{"compound": "V_O in amorphous Ga-Zn-O (Ga:Zn = 5:1 at. ratio)", "system": "174-atom sample no. 3", "method": "r2SCAN", "remark": "a learned potential made the glass; not checked against measurements; corrected for the glass's own relaxation", "percolation threshold energy for long-range hopping above the most stable site, charge state +2 [eV]": 1.52}